With DFT (r2SCAN), we obtain for Cu1 In1 O3 S1 Sr2 [P4/nmm] a splitting of the top two valence bands of 0.00 eV.

With r2SCAN+rVV10, we obtain for C12H19NO2 [Cc] a splitting of the top two valence bands of 0.07 eV.

Calculations on La2 N6 P2 Sr1 [P-1] with DFT (r2SCAN) yield a splitting of the top two valence bands of 0.39 eV.

With r2SCAN+rVV10, we obtain for C14H14O3 [P-1] a splitting of the top two valence bands of 0.06 eV.